Mg2Zn2SnSiO8 in Imm2, no. 44 by r²SCAN → mean distance from Zn to its 6 nearest neighbours 2.110 Å